ordered K₀.₅Na₀.₅CuTe(112̄0) surface (P3̄m1, No. 164), 8.8 Å thick layer | HSE06 | ionization energy 4.82 eV
Ba₂HfSe₄(100) surface (I4/mmm, No. 139), 12.8 Å thick layer | LDA | ionization energy 4.65 eV
Cl₄Cu₂KTl(100) surface (I222, No. 23), 11.0 Å thick layer | r2SCAN | ionization energy 5.96 eV
AsNaS₂(001) surface (C2/c, No. 15), 13.7 Å thick layer | PBEsol | ionization energy 5.08 eV
SrYAuSe3, (010) film, about 8 Å thick (on the ordered crystal's own axes) | HISS+SOC | ionization energy 6.40 eV
ordered CdS₀.₄Te₀.₆(100) surface (Imm2, No. 44), 4.4 Å thick layer | HISS | ionization energy 6.44 eV
Al₂S₂Se (C2/m, No. 12), sheet, thickness of 4 layers | r²SCAN+D4 | ionization energy 6.17 eV
SnS (tin monosulfide) (I4/m, No. 87), (110)-oriented surface, 11.8 Å thick layer | r2SCAN | ionization energy 5.51 eV [experiment: SnS (Pnma): ionisation energy = 4.71 eV (single crystal, 300 K, XPS)]